Computed values

Q: What does HISS give for a near-interfacial H_i defect in the SiO2-on-Si(001) structure (model #2) (0.1 Å into the Si from interface 2, bonded to 2 Si at charge +1, bonded to 1 Si at charge -1) (remark: one site in one model; the same calculation in HSE06 missed its lab check)?
A: The trap energy ET − EV for the +1/0 transition, referenced to the Si valence band is 0.77 eV.

Q: What does HSE06 give for a Si dangling bond (backed by two Si and one O) near the interface of Al-doped HfO2/SiO2 on Si(001) (0.6 Å into the Si from interface 1, the upper (001) face of Si against SiO2) (remark: one site in one model; one charge is only metastable; this method failed its lab check)?
A: The trap energy ET − EV for the 0/-1 transition, referenced to the Si valence band is 1.20 eV, the CTL (0/-1) depth below the Si CBM is -0.07 eV, the 0/-1 CTL referenced to the VBM of amorphous SiO2 is 4.80 eV, the conduction band minimum of amorphous SiO2 minus the (0/-1) charge transition level is 2.67 eV, the 0/-1 CTL referenced to the VBM of amorphous HfO2 is 4.56 eV and the conduction band minimum of amorphous HfO2 minus the (0/-1) charge transition level is 0.99 eV.